According to GGA-PBEsol, Fe5B2Si in I4/mcm (+2.4% uniaxial deformation along [100], cell otherwise fixed) has a near-Fermi-level density of states (DOS, window half-width ≈ 0.4 eV) of 0.916 states/eV per atom, a spin polarisation of the electronic states near the Fermi level of -41.36 %, a maximum local spin moment of 1.961 Bohr magnetons, an E_strained − E_unstrained of 5.751 meV atom⁻¹ and a longitudinal stress in uniaxial tension (+) or compression (−) of 7.946 GPa.

According to OFR2, Cr2CN in P-6m2 has a near-Fermi-level density of states (DOS, window half-width ≈ 0.4 eV) of 0.514 states/eV per atom.

According to r²SCAN, Zr3P4 in I-43d has a near-Fermi-level density of states (DOS, window half-width ≈ 0.4 eV) of 0.190 states/eV per atom.

According to optPBE-vdW, HfIrSb in P4/nmm (remark: doubtful) has a near-Fermi-level density of states (DOS, window half-width ≈ 0.4 eV) of 0.355 states/eV per atom.

At the DFT-LDA level, RuIn2 in P4/mmm shows a near-Fermi-level density of states (DOS, window half-width ≈ 0.4 eV) of 0.483 states/eV per atom.

At the GGA-PBEsol level, Sc3Ag3VS8 in R-3m shows a near-Fermi-level density of states (DOS, window half-width ≈ 0.4 eV) of 0.341 states/eV per atom, a spin polarisation of the electronic states near the Fermi level of 71.89 % and a maximum local spin moment of 1.119 Bohr magnetons.

According to DFT-LDA, Sr2CaIrSe6 in P21/c has a near-Fermi-level density of states (DOS, window half-width ≈ 0.4 eV) of 0.475 states/eV per atom.

According to optB88-vdW, BiSb3S3 in R-3m has a near-Fermi-level density of states (DOS, window half-width ≈ 0.4 eV) of 0.099 states/eV per atom.